DFT results

We ran RPBE//rev-vdW-DF2 on the elementary step CH$_3$NC(CH$_2$)NCH$_3$* + O* → CH$_3$NC(CH$_2$)NCH$_2$* + OH* on Ru(10$\bar{1}$1) (remark: not checked against measurements) and found that its reaction energy (each species adsorbed separately) is 0.48 eV.

When the reaction C2H2* → CHC* + H* on Al/Ni-terminated NiAl(110) precovered with 3.2 I per nm² (0.94 nm² cell) is calculated with rev-vdW-DF2 (remark: not checked against measurements), the reaction energy (each species adsorbed separately) is 0.56 eV.